{"formula": "Ir5Rh3", "sg": "P4/mmm", "xc": "HSE06 hybrid DFT", "computed band gap [eV]": 0.00}
{"formula": "hafnium diselenide", "sg": "R-3m", "case": "biaxial ε∥ = -1.5%, (0001) plane", "xc": "r2SCAN+D3(BJ)", "remark": "doubtful: two programs disagree under rev-vdW-DF2", "computed band gap [eV]": 0.50, "lab value": "HfSe2 (P-3m1): band gap = 1.13 eV (n-type)"}
{"formula": "BaSr4Ca", "sg": "P4/mmm", "xc": "WC", "computed band gap [eV]": 0.00}
{"formula": "ordered Si1.5Ge0.5C", "sg": "I-4m2", "xc": "HSE06 hybrid DFT", "computed band gap [eV]": 0.00}
{"formula": "TiNb2Ru5Al2", "sg": "P4/mmm", "xc": "HSE06 hybrid DFT", "computed band gap [eV]": 0.00}
{"formula": "Ir2SnGeTe8", "sg": "P-1", "xc": "r2SCAN meta-GGA", "computed band gap [eV]": 0.00}
{"formula": "Ca2N2S", "sg": "C2/c", "xc": "HISS", "remark": "doubtful", "computed band gap [eV]": 0.46}
{"formula": "Pb2SnSSe2", "sg": "P-3m1", "xc": "TPSSh", "computed band gap [eV]": 0.43}
{"formula": "Sr5CaGa4As8", "sg": "C2", "xc": "r2SCAN meta-GGA", "computed band gap [eV]": 1.09}
{"formula": "Ta2Co", "sg": "I4/mcm", "xc": "SCAN+rVV10", "computed band gap [eV]": 0.00, "lab value": "band gap = 0 eV (C16, a metal, no gap)"}
{"formula": "CoAgSn4", "sg": "P4/mmm", "case": "in the unit cell of CoCuSn4", "xc": "DFT (PBEsol)", "computed band gap [eV]": 0.00}
{"formula": "diindium pentatelluride", "sg": "I4/m", "xc": "HSE12s", "computed band gap [eV]": 1.70}
{"formula": "W7Ru", "sg": "C2/m", "xc": "r2SCAN meta-GGA", "computed band gap [eV]": 0.00}
{"formula": "ordered Ba0.5Ca0.5Se", "sg": "P6_3/mmc", "case": "in the unit cell of BaCaS2", "xc": "HISS", "computed band gap [eV]": 2.68}
{"formula": "ordered K0.5Li0.5CuBr2", "sg": "I222", "xc": "DFT (PBEsol)", "computed band gap [eV]": 1.96}
{"formula": "Sc2S2Se", "sg": "Immm", "xc": "HSE06 hybrid DFT", "computed band gap [eV]": 2.14}